[LAK on r2SCAN geometries] amorphous In-Zn-O with In:Zn = 1:1, In atom (bonded to 6 O; to 7 O without the defect; 2.45 Å from the defect) at an O vacancy (charge +2; the missing O was bonded to 2 In and 2 Zn; nearest metals Zn at 2.4 Å, In at 2.5 Å, Zn at 2.7 Å, In at 2.8 Å and Zn at 2.9 Å) (remark: such values missed their lab check, which had only other elements; a learned potential made the glass): QCC C_Q for In-115 = -166 MHz
[LAK on r2SCAN geometries] amorphous oxide with a metal composition of In:Ga:Zn = 2:1:3, In atom (bonded to 5 O; 3.77 Å from the defect) at interstitial H (charge +1; as a hydroxyl; nearest metals Ga at 2.5 Å, In at 2.5 Å, Ga at 2.8 Å, Zn at 2.9 Å and In at 2.9 Å) (remark: such values missed their lab check, which had only other elements; a learned potential made the glass): QCC C_Q for In-115 = -141 MHz
[HSE06 on r2SCAN geometries] amorphous In-Ga-O with In:Ga = 3:1, In atom (bonded to 6 O; 3.30 Å from the defect) at an O vacancy (charge +2; the missing O was bonded to 3 In and 1 Ga; nearest metals In at 1.9 Å, In at 2.2 Å, Ga at 2.4 Å, In at 2.6 Å and In at 3.3 Å) (remark: such values missed their lab check, which had only other elements; a learned potential made the glass): QCC C_Q for In-115 = 314 MHz
[r²SCAN] amorphous In-Ga-O with In:Ga = 2:1, In atom (bonded to 5 O at 2.08 to 2.15 Å), non-defective cell, melt-quench realization 8 (remark: such values missed their lab check, which had only other elements; a learned potential made the glass): QCC C_Q for In-115 = 225 MHz, electric-field-gradient (EFG) asymmetry η = 0.06
[r²SCAN] In₂O₃ with an amorphous structure, In atom (bonded to 6 O; to 5 O without the defect; 3.65 Å from the defect) at an O vacancy with one H 3.8 Å away (charge -1; as H on metal; the missing O was bonded to 3 In; the metals nearest to the vacant site are In at 1.8 Å, In at 1.9 Å, In at 2.2 Å, In at 3.5 Å and In at 3.5 Å) (remark: such values missed their lab check, which had only other elements; a learned potential made the glass; it may ionize in a larger cell; metals trap two of the electrons, and in HSE06 such forms are almost never as stable as charge +1): QCC C_Q for In-115 = -158 MHz, electric-field-gradient (EFG) asymmetry η = 0.70
[r²SCAN] amorphous oxide with a metal composition of In:Ga:Zn = 2:1:2, In atom (bonded to 6 O; 2.65 Å from the defect) at interstitial H (charge +1; as a hydroxyl; nearest metals Zn at 2.5 Å, Zn at 2.5 Å, Ga at 2.5 Å, In at 2.7 Å and In at 3.2 Å) (remark: such values missed their lab check, which had only other elements; a learned potential made the glass): QCC C_Q for In-115 = -129 MHz, electric-field-gradient (EFG) asymmetry η = 0.83
[r²SCAN] amorphous In-Ga oxide (In:Ga = 1:2), In atom (bonded to 6 O; to 7 O without the defect; 2.32 Å from the defect) at an O vacancy (charge 0; the missing O was bonded to 3 In and 1 Ga; nearest metals In at 1.7 Å, Ga at 2.1 Å, In at 2.3 Å, In at 2.4 Å and Ga at 3.0 Å) (remark: such values missed their lab check, which had only other elements; a learned potential made the glass): QCC C_Q for In-115 = 122 MHz, electric-field-gradient (EFG) asymmetry η = 0.55
[r²SCAN] amorphous In-Zn oxide (In:Zn = 5:1), In atom (bonded to 5 O; 3.96 Å from the defect) at interstitial H (charge -1; as H on metal; nearest metals In at 1.7 Å, In at 2.5 Å, In at 3.1 Å, In at 3.3 Å and In at 3.4 Å) (remark: such values missed their lab check, which had only other elements; a learned potential made the glass; usually not the lowest form at this charge; includes a lasting rearrangement of the glass): QCC C_Q for In-115 = 271 MHz, electric-field-gradient (EFG) asymmetry η = 0.80